{"compound": "decomposition of adsorbed Ti(NH)F2 to adsorbed TiF2 and adsorbed NH on N/Ti-terminated TiN(100)", "method": "rev-vdW-DF2", "remark": "the barrier may be too low, as DFT didn't follow the whole path", "length of the breaking Ti-N bond in the transition state [Å]": 3.06, "ν_imag of the transition state (magnitude, slab frozen) [cm⁻¹]": 99, "net QTAIM charge on the adsorbate in the transition state [e]": -0.94, "zero-point energy correction to the forward activation energy [eV]": -0.02}
{"compound": "the reaction Ti(N(CH3)2)Cl* → TiCl* + N(CH3)2* on Al-terminated Al3Ti(110)", "method": "rev-vdW-DF2", "remark": "the program warned about an electronic state", "length of the breaking Ti-N bond in the transition state [Å]": 2.65, "ν_imag of the transition state (magnitude, slab frozen) [cm⁻¹]": 140, "net QTAIM charge on the adsorbate in the transition state [e]": -0.70, "zero-point energy correction to the forward activation energy [eV]": -0.04}
{"compound": "reaction Ti(N(CH3)2)2* → Ti(N(CH3)2)* + N(CH3)2* on Si-terminated C54-TiSi2(111)", "method": "rev-vdW-DF2", "length of the breaking Ti-N bond in the transition state [Å]": 2.84, "ν_imag of the transition state (magnitude, slab frozen) [cm⁻¹]": 49, "net QTAIM charge on the adsorbate in the transition state [e]": 0.23, "zero-point energy correction to the forward activation energy [eV]": -0.04}
{"compound": "reaction Ti(CH3NCH2)(N(CH3)2)2(Cp)* → Ti(N(CH3)2)2(Cp)* + CH3NCH2* on Al-terminated γ-TiAl(110)", "method": "rev-vdW-DF2", "remark": "the program warned about an electronic state", "length of the breaking Ti-N bond in the transition state [Å]": 2.92, "ν_imag of the transition state (magnitude, slab frozen) [cm⁻¹]": 49, "net QTAIM charge on the adsorbate in the transition state [e]": -2.06, "zero-point energy correction to the forward activation energy [eV]": -0.02}
{"compound": "the reaction Ti(N(CH3)2)2* → Ti(N(CH3)2)* + N(CH3)2* on Si/Ti-terminated Ti5Si3(0001)", "method": "rev-vdW-DF2", "remark": "the program warned about an electronic state", "length of the breaking Ti-N bond in the transition state [Å]": 3.41, "ν_imag of the transition state (magnitude, slab frozen) [cm⁻¹]": 29, "zero-point energy correction to the forward activation energy [eV]": 0.03}